The (111) surface of cubic SrF2 (space group Fm-3m) (10.0 Å film) was studied in PW91, where its E$_{vac}$ − E$_{CBM}$ equals 0.63 eV.
The (110) surface of TiMoN (space group I4$_{1}$md, #109) (4.4 Å thick film) was studied in DFT (PBE), where its electronic density of states near the Fermi level (within about 0.2 eV) equals 1.009 states/eV per atom.
A neutral tellurium vacancy defect (next to 3 Sb) in BiSbTe$_{3}$ (space group R3m, #160) (35 atoms per supercell) was studied in PBE+D3, where its calculated largest spacing between adjacent energy levels near the Fermi level equals 0.227 eV and its calculated energy of the lowest unoccupied state relative to the highest occupied state equals 0.227 eV.
Measurements on InP (phase not stated) find an ionisation energy of 5.69 eV (photothreshold). The (10$\bar{1}$0) surface of wurtzite InP (7.1 Å thick film) was studied in r2SCAN meta-GGA, where its VBM depth below vacuum equals 5.40 eV.
Within DFT (PBEsol), a neutral Sn vacancy (site 3 of 4) in Sn4GeSi7 (space group Pm) (24-atom cell) is found to have an average nearest-neighbor outward relaxation at the defect site of -0.254 Å and a max. displacement of host atoms of 0.816 Å.
cubic spinel Ge$_{3}$N$_{4}$ was studied in MACE-MPA-0 (machine-learned potential), where its average volume per atom equals 10.3 Å³/atom.
Within RPBE, a (100)-oriented film of W$_{2}$MoSi$_{6}$ (t$_{film}$ ≈ 12 Å, surface ∥ parent {112}_tet, Al replacing the outermost Si) is found to have a WF of 4.47 eV.
Within PBE0@PBE, YAlO3 (space group R-3c) is found to have a calculated minimum direct energy gap of 7.750 eV.